Calculated properties

CdSnCs2Br3Cl3 [Pmmm, No. 47] was studied in MACE-MPA-0 (machine-learned potential) (remark: without LO-TO splitting), where its top zone-centre optical mode equals 229 cm^-1.

A two-dimensional (2D) nanosheet of MoTiWS6 (+0.5% in-plane uniaxial strain perpendicular to the shortest lattice vector) was studied in GGA-PBE, where its conduction band minimum below the vacuum level equals 5.81 eV.

Within GGA-PBEsol, MnZnO3 [I4/mcm, No. 140] is found to have a formation energy of -1.45 eV atom⁻¹.

Within GGA-PBE, Ca3PCl3 [Pm-3m, No. 221] (under +3.6% shear between [110] and [001]) is found to have a ΔE vs. the undeformed cell of 2.383 meV per atom and a tangential stress of 0.793 GPa.

ordered Mg0.5Zn0.5O [P3m1, No. 156] (ε_biax = -2% in the (0001) plane) was studied in WC, where its ΔE vs. the undeformed cell equals 6.192 meV per atom and its mean in-plane normal stress in the tension-positive convention equals -4.284 GPa.

Within EAM (force field), MoW2 [P-3m1, No. 164] (ε_biax = -0.75% in the (0001) plane) is found to have a ΔE vs. the undeformed cell of 2.919 meV per atom and a mean in-plane normal stress in the tension-positive convention of -3.948 GPa.

La2PbHfO6 [R-3] (+3% biaxial strain in the (0001) plane, other dimensions held) was studied in GGA-PBE, where its theoretical band gap equals 2.55 eV.

CoWGe [P-62m, No. 189] (ε_biax = -2% in the (10-10) plane) was studied in GGA-PBEsol, where its net magnetic moment μ equals 0.00 Bohr magnetons per atom.